DFT results

the reaction of BCl3 with SiH4 to form BCl2SiH3 and HCl in the gas phase was studied in ωB97X-D3(BJ), where its activation entropy at 298 K and 1 bar relative to the separated reactants on the singlet surface equals -126.2 J/(mol K) and its zero-point energy of the singlet transition state relative to the separated reactants equals -1.3 kJ/mol.